compound, space group, system, theory, remark, result
gaseous GeClI2, -, name: chlorodiiodogermyl radical, binary-encounter-Bethe (BEB) theory on G0W0 levels//ωB97X-D3(BJ), not checked against measurements, electron-impact total ionization cross section (TICS) at 10 eV 0.151 Å²; electron-impact total ionization cross section (TICS) at 12 eV 1.71 Å²; electron-impact total ionization cross section (TICS) at 15 eV 5.07 Å²; electron-impact total ionization cross section (TICS) at 20 eV 9.70 Å²; electron-impact total ionization cross section (TICS) at 30 eV 15.0 Å²; electron-impact total ionization cross section (TICS) at 50 eV 18.0 Å²
α-alumina, -, "(Ca_Al–Ge_Al) defect complex, charge +1, spin 1/2, about C1 symmetry, nucleus: Ge with 6 O at 1.88 to 1.92 Å, part of the defect, 5.3 Å from the atom with the most spin", r2SCAN on HSE06 geometries, the isotropic part lacks core polarization, a_iso(⁷³Ge) 0.24 MHz; b(⁷³Ge) (hyperfine tensor with A∥ = a + 2b) -0.03 MHz
isolated slab with 3 metal-atom layers built from bulk P42/nmc Hf₀.₅Zr₀.₅O₂ in the (101) orientation, -, "indexed on a 3.6 × 3.6 × 5.2 Å cell, Hf and Zr in alternate planes, with 4 × (O replaced by 2 F) on each face per 45 Å² cell", r2SCAN+rVV10, not checked against measurements; it may have no barrier to the lower form; only metastable; the k-mesh can miss a band edge, "IP (surface with the higher vacuum level) 10.43 eV; lower of the two faces' vacuum levels minus the valence band edge energy 10.37 eV; E_vac − E_CBM at the surface with the higher vacuum level 5.42 eV; electron affinity (E_vac − EC), lower-E_vac surface 5.37 eV; calculated bandgap (counting any surface states) 5.01 eV"
"aqueous conversion of [MnBr(H2O)5]⁺ (octahedral, sextet) to [MnBr(H2O)6]⁺ (pentagonal bipyramidal, sextet)", -, balanced by liquid water, ωB97M-V/SMD//B3LYP-D4 with no outer waters, not checked against measurements, Gibbs energy change under standard-state conditions at 25 °C 30.3 kJ/mol
4H-silicon carbide, -, "(B_Si–Cl_C) defect complex, 4H polytype, charge +1, spin 1/2, on the hexagonal site of C and the quasi-cubic site of Si, about C1 symmetry, nucleus: Si with 4 C at 1.87 to 1.90 Å, 3.14 Å from the atom with the most spin", r2SCAN on HSE06 geometries, "rough, as it's sensitive to the k-mesh; the isotropic part lacks core polarization", isotropic hyperfine constant a(²⁹Si) -24.6 MHz; ²⁹Si dipolar hyperfine coupling T (A∥ = a_iso + 2T) -1.32 MHz
polar orthorhombic hafnium oxide, "Pca2₁, orthorhombic", "(Ti_Hf–Hᵢ) defect complex, charge -3, C1 symmetry, local vibrational mode: the highest of 3", DFT (r2SCAN), -, proportion of the vibrational mode's kinetic energy localised on the hydrogen of the defect 0.98
zinc-blende GaAs, F-43m, "interstitial W, net spin 1 μB at charge +1 and 0 μB at charge 0", DFT (r2SCAN), such energies were too low in their lab check, classical (Franck-Condon) emission energy for radiative electron capture at charge +1 0.09 eV; vertical photoionisation energy for electron release from charge state 0 0.42 eV; classical (Franck-Condon) emission energy for radiative hole capture at charge 0 0.54 eV; optical ionization energy (vertical) for hole detrapping from charge +1 0.87 eV
(0001)-oriented β-Si₃N₄ with 6.0 NH₂ and 6.0 NH surface species per nm², -, "band of the scissor of NH2 bonded to Hf and Si (mixed with the scissor of NH2 bonded to Hf; 4 modes per cell) at the reacting site before the step N-HfCl2(NH2)* + NH3 → N-HfCl(NH2)2* + HCl (earlier: HfCl4 binds at N-H and loses Cl as HCl, then NH3 replaces the grafted group's Cl with NH2, releasing HCl), 1.5 nm² cell", r2SCAN+rVV10, such values missed their lab check in r2SCAN+rVV10, intensity-weighted mean harmonic frequency 1556 cm⁻¹; vibrational wavenumber in the harmonic approximation with hydrogen exchanged for deuterium 1151 cm⁻¹
α-In₂Se₃-type monolayer of GaInSe₂Te with Se-Ga-Te-In-Se stacking from the bottom, -, "relaxed from a polar start, fourfold metal below and sixfold above", HSE06 on r2SCAN+rVV10 geometries, "not checked against measurements; rough, as the gap is nearly or fully closed; another form is lower than the polar one", VBM at Γ relative to the vacuum level above -5.785 eV; CBM energy at the Γ point referenced to the top-surface vacuum level -5.756 eV
beta-gallium oxide, -, "(S_O–V_Ga) defect complex, on the Ga site with 4 O neighbours at a mean 1.84 Å and the O site with 3 Ga neighbours at a mean 1.87 Å, net spin 0 μB at charge +3 and 1 μB at charge +2", DFT (r2SCAN), it has rearranged away from the named sites; the same atoms are lower as another defect; one charge is never the lowest (negative U); such values missed their lab check, structural relaxation energy of the q = +3 state from the atomic positions of the q = +2 state 1.53 eV
Ir(111) (clean surface), -, "ordered monolayer of the alkyne C8H6 (R-C≡CH → RCC* + ½ H2, R = phenyl), 5.24 molecules per nm², 2 per cell", optB88-vdW on rev-vdW-DF2 geometries, not checked against measurements; noisy by about 0.05 eV, bare-substrate work function 5.77 eV
hexagonal ruthenium, "P6₃/mmc, hexagonal", "Al on one Ru site paired with Cl displaced from the center of a second, vacant Ru site, 96-site supercell, 3.15 Å apart, on lattice sites 2.65 Å apart, sharing no host neighbours, Cl beside 4 Ru", DFT (r2SCAN), -, shortest chlorine-ruthenium distance 2.35 angstrom; distance of the chlorine atom from its nominal lattice position 0.52 angstrom
wurtzite gallium nitride, "P6₃mc, hexagonal", "(Al_Ga–V_N) defect complex, net spin 1 μB at charge +2 and 0 μB at charge +1", DD-r2SCAN, one charge is never the lowest (negative U); the pair isn't bound at some charges, ε(2+/1+) − Ev 0.74 eV; Ec − ε(2+/1+) 2.95 eV
amorphous SiO₂ terminated with free OH groups at 1.4 per nm², -, "etch step (*O)3Si(OH) + HF(g) → (*O)2SiF(OH) + *OH (HF breaking the Si-O back bond), at the Si that starts bonded to O at 1.62, O at 1.63, O at 1.65 and O at 1.66 Å, whose 1.66 Å bond breaks, 1.45 nm² cell", r2SCAN+rVV10, "not checked against measurements; one patch of a glass that a learned potential made; one site of one small amorphous model; the surface is metastable, as it has a lower form", adsorption energy of the pre-reaction complex (negative if exothermic) -0.49 eV
"Pd(111) surface carrying 22.9 adsorbed fluorine atoms per nm², with no termination before adsorption", -, "removal of one surface atom as PdF2(g), 0.79 nm² cell", RPBE//r2SCAN+rVV10, "not checked against measurements; a rebuilt layer, which a real surface needn't reach; an upper bound; its electronic state is in doubt; r2SCAN+rVV10's magnetism here may be an artefact", "minimum removal energy over the sites sampled, any ligands coming from the surface 0.90 eV"
monoclinic zirconia, -, "Cᵢ, net spin 1 μB at charge +3 and 0 μB at charge +2, in a metastable form at charge +2", hybrid DFT (HSE06), one charge is never the lowest (negative U), ε(3+/2+) − Ev 2.57 eV; Ec − ε(3+/2+) 2.72 eV